Calculated properties

ordered Si$_{0.5}$Ge$_{0.5}$ (space group P6$_{3}$/mmc, No. 194)
functional: LDA (VWN)
remark: doubtful: it includes the strain energy of another functional's geometry
structural energy difference relative to the I-4m2 form: 44.99 meV atom⁻¹

Ru$_{3}$IrO$_{8}$ (space group P2/m, No. 10), +1.5% shear strain between [100] and [001]
functional: MACE-MPA-0 (machine-learned potential)
E$_{strained}$ − E$_{unstrained}$: 1.028 meV atom⁻¹
τ$_{shear}$: 2.011 GPa